Calculated properties

At the DFT-PBEsol level, a neutral single vacancy in bcc W (32-atom cell) shows a density of states within about 0.4 eV of the Fermi level of 0.473 states/eV per atom.
According to AM05, the (010) facet of orthorhombic Ta₂O₅ [Cmmm, No. 65] (6.6 Å film) has a computed band gap of 1.75 eV. In the lab, bulk Ta2O5 (phase not stated) shows a band gap of 4.0 eV.
According to DFT-PBE, MgZn3O4 [Amm2] has a density of 4.576 g/cm³, a mean distance to the nearest neighbour of 1.970 Å, a lattice constant a of 3.295 Å, a lattice constant b of 7.928 Å, a lattice constant c of 7.903 Å and a mean distance from Zn to its 4 nearest neighbours of 2.008 Å.
According to DFT-PBEsol, cubic CsKAgInCl₆ [F4̄3m, No. 216] (remark: doubtful) has a hole mass (harmonic mean over directions) of 0.594 m_e.
According to EAM (force field), orthorhombic CoPt₂Ni [Cmmm, No. 65] has a volume of 12.8 Å³ per atom.
According to DFT-PBEsol, monoclinic ordered Zn₀.₆Cd₀.₄S₀.₈Se₀.₂ [Cm, No. 8] has a volume of 21.9 Å³ per atom.
According to DFT-PBEsol, tetragonal ordered InAs₀.₅P₀.₂₅Sb₀.₂₅ [I4̄, No. 82] has a density of 5.455 g/cm³, a mean distance to the nearest neighbour of 2.619 Å, a lattice constant a of 6.146 Å, a lattice constant c of 12.28 Å, a mean distance from P to its 4 nearest neighbours of 2.576 Å and a mean distance from As to its 4 nearest neighbours of 2.646 Å.
At the HSEsol level, the (110) facet of zinc-blende InSb (14.1 Å film) shows an electron affinity of 4.06 eV. In the lab, it shows an electron affinity of 4.59 eV (single crystal, (110) face, photoelectric threshold minus gap).
At the AM05 level, the (001) facet of cubic MgAl [Fd3̄m, No. 227] (4.2 Å film) shows a work function of 3.60 eV.
According to GW (G0W0 from PBE), alpha-quartz SiO₂ [P3₂21, No. 154] has a computed band gap of 8.71 eV. As measured, it has a band gap of 9.0 eV (quartz, approximate).
At the PET-OMat-S (machine-learned potential) level, RuCoSi2 [P21] shows a lowest optical phonon at the zone centre (negative if imaginary) of 139.8 cm⁻¹.
At the DFT-PBEsol level, the (100) facet of D0a NbNi₃ (4.2 Å film) shows a density of states within about 0.2 eV of the Fermi level of 0.867 states/eV per atom.
At the PBE+D3(BJ) level, monoclinic HfTaSe₄ [P2/m, No. 10] shows a lattice constant a of 6.086 Å, a lattice constant b of 3.560 Å, a lattice constant c of 6.192 Å, a density of 8.357 g/cm³, a mean distance to the nearest neighbour of 2.613 Å and a β of the conventional cell of 90.05 °.
According to DFT-PBEsol, the (101̄0) facet of hexagonal MoN [P6₃/mmc, No. 194] (9.8 Å film) has a work function of 4.84 eV. Measurements on MoN (phase not stated) find a work function of 5.33 eV (capacitor top electrode material).
According to PET-OMat-S (machine-learned potential), a substitutional Ga impurity at the Si site in monoclinic GeSiN₂O [Cm, No. 8] (1 in 6) has a substitution energy of 3.19 eV.
At the DFT-PBEsol level, a substitutional O impurity at the N site (next to 6 Ti) in tetragonal ordered Hf₀.₄Ti₀.₆N [I4/mmm, No. 139] (20% O) shows a lattice constant a of 3.076 Å, a lattice constant c of 21.71 Å, a mean distance from the doped site to its 6 nearest neighbours of 2.155 Å and a change in volume per atom of 0.195 %.
According to SevenNet-l3i5 (machine-learned potential), a substitutional Ga impurity at the Sn site in tetragonal ordered Sn₀.₂₅Si₀.₇₅ [P4̄m2, No. 115] (1 in 8) has a substitution energy of -0.41 eV.
At the DFT-PBE level, tetragonal ordered Ba₀.₅Sr₀.₅HfO₃ [I4̄2m, No. 121] shows a lattice constant a of 5.852 Å, a lattice constant c of 8.370 Å, a density of 7.854 g/cm³, a mean distance to the nearest neighbour of 2.221 Å and a mean distance from Hf to its 6 nearest neighbours of 2.093 Å.
At the DFT-r2SCAN level, the (001) facet of rock-salt LaAs [Fm3̄m, No. 225] (15.5 Å film) shows an electron affinity of 3.75 eV.
According to DFT-PBEsol, a (112̄0)-oriented slab of Hf (about 10 Å thick) has a work function of 3.23 eV.
According to DFT (LDA), the (112̄0) facet of trigonal Cd₂AsCl [P3m1, No. 156] (9.0 Å film) has an electron affinity of 4.76 eV.
According to HSE06@PBE, a nanosheet of trigonal ordered In₀.₅Ga₀.₅Se [P3̄m1, No. 164] (3 layers) has a computed smallest direct gap of 1.510 eV.
At the HSE06@PBE level, the (0001) facet of α-quartz BeF₂ [P3₁21, No. 152] (8.8 Å film) shows an ionization potential of 11.55 eV.
At the DFT-PBEsol level, monoclinic ordered Rb₀.₇₅Na₀.₂₅LiO [Pm, No. 6] shows a mean electronic relative permittivity of 3.218 and a long-wavelength refractive index (mean over directions) of 1.794.
At the DFT (LDA) level, the (112̄0) facet of rhombohedral CdScInO₄ [R3m, No. 160] (8.7 Å film) shows a computed smallest direct gap of 1.395 eV.
At the DFT-PBEsol level, Ga2AlPAs2 [Pm] shows a lattice constant a of 6.851 Å, a lattice constant b of 3.957 Å and a lattice constant c of 9.683 Å.
At the DFT-r2SCAN level, a substitutional In impurity at the Ga site (site 2 of 3) in monoclinic ordered Ga₀.₅Al₀.₅Sb [Pm, No. 6] (1 in 6) shows a lattice constant a of 7.590 Å, a lattice constant b of 4.383 Å, a lattice constant c of 10.72 Å, a mean distance from the doped site to its 4 nearest neighbours of 2.787 Å and a change in volume per atom of 1.714 %.
According to DFT-PBE, a substitutional Sb impurity at the As site in orthorhombic MoGaAs [Fmm2, No. 42] (under +0.8% of biaxial strain in the (110) plane, 20% Sb) has a density of states within about 0.4 eV of the Fermi level of 0.270 states/eV per atom.
At the HSE06+D3(BJ) level, a substitutional Bi impurity at the Si site in willemite-II Si₃N₄ [I4̄3d, No. 220] (1 in 12) shows a computed widest gap near the Fermi level of 1.579 eV, a computed gap between filled and empty levels of 0.874 eV, a net spin moment of the cell of 0.996 μB and a largest spin moment on one atom of 0.155 μB. When undoped Si3N4 (amorphous) is measured, the band gap is 5.0 eV (approximate value).
According to DFT-r2SCAN, the (11-20) surface of Tl3Br2I [P-6m2] (4.5 Å film) has an ionization potential of 5.45 eV.
According to DFT-PBE, monoclinic ordered Ta₀.₇₅Nb₀.₂₅N [C2, No. 5] has a volume of 10.9 Å³ per atom.
At the DFT (LDA) level, the (110) surface of AlSb [F-43m] (8.8 Å film) shows an electron affinity of 4.29 eV. In the lab, the (110) surface of AlSb (F-43m) shows an electron affinity of 3.6 eV (single crystal, (110) face, 300 K).